Computed values

ScHf2B6 (P6/mmm, No. 191) by r²SCAN → modulus of elasticity in shear 244 GPa, Young's modulus of elasticity 544 GPa, Poisson's ratio 0.12, density ρ 8.69 g/cm³, modulus of hydrostatic compression 236 GPa, universal elastic anisotropy index 0.10
Sr2CaAgN (P4/mmm, No. 123) by r²SCAN+rVV10 → bare intraband plasma frequency ħω_p 3.36 eV, smallest eigenvalue of the unscreened plasma frequency tensor 3.24 eV, energy of the lowest plasmon mode 6.07 eV, total solar absorptance of an opaque surface 55 %, T_vis of a 10 nm film 62 %, hyperbolic spectral bandwidth Δ(ħω) 0.00 eV
Sr2InRuO6 (C2/m) by HSE06 → calculated smallest direct gap 2.66 eV
Na2Fe(CO3)(SO4) (P21/m) by r²SCAN+U → heat of formation -1.81 eV/atom
Mg3Pd13 (Amm2, No. 38) by r²SCAN → ρλ along the worst axis 12.2 ×10⁻¹⁶ Ω m²
Co6NiAs4 (P-6m2, No. 187) by r²SCAN → magnetization 0.20 T, P(EF) -29 %
Hf4GaP (P4/mcc) by r²SCAN → plasma energy 3.32 eV, √⟨v_F²⟩ 4.63 ×10⁵ m/s, ρλ 23.1 ×10⁻¹⁶ Ω m², plasma frequency along the direction where it is lowest 2.53 eV, largest principal plasma frequency 4.50 eV, ρλ product along the best axis 13.9 ×10⁻¹⁶ Ω m²
Sr2OClF (C2/m, No. 12) by r²SCAN shifted to the HSE06 gap → refractive index at 589 nm at 19° to the c axis 1.64, refractive index along the b axis at 589 nm 1.67, refractive index at 589 nm in a direction 58° from the a axis 1.69
La4RuAu (C2/c, No. 15) by r²SCAN → magnetization 0.017 T, P(EF) 1 %
CaYRh2 (P4/mmm, No. 123) by r²SCAN → C_abs/V of a small sphere in water (400–700 nm) 28 μm²/μm³, C_abs/V of a small sphere in water (700–1350 nm) 5.9 μm²/μm³
MgInTiCl6 (Cc, No. 9) by r²SCAN+U+rVV10 → site-resolved magnetic moment (Ti) 0.84 Bohr magnetons
ErZrSb (I4/mmm, No. 139) by r²SCAN → per-atom electron population of the occupied Er(5d) states 2.2, centroid of the occupied Er 5d PDOS (EF = 0) -1.99 eV, per-atom electron population of the occupied Zr(4d) states 3.2, centroid of the occupied Zr 4d PDOS (EF = 0) -1.47 eV, per-atom electron population of the occupied Sb(5s) states 1.4, centroid of the occupied Sb 5s PDOS (EF = 0) -10.05 eV